First-principles data

r2SCAN+SOC gives AgAl5GaSr [P4mm] a ΔE_f of -0.24 eV atom⁻¹.
MS-B86bl predicts that Ge2SbPTe6 [Pm] (remark: doubtful: it includes the strain energy of another functional's geometry) has a ΔE_f of 0.03 eV atom⁻¹.
SevenNet-l3i5 (machine-learned potential) gives Ti2TaMo3 [P3m1] a ΔE_f of -0.16 eV atom⁻¹.
DFT (LDA) predicts that GeP4RuSn3 [P1] (remark: doubtful: it includes the strain energy of another functional's geometry) has a ΔE_f of -0.14 eV atom⁻¹.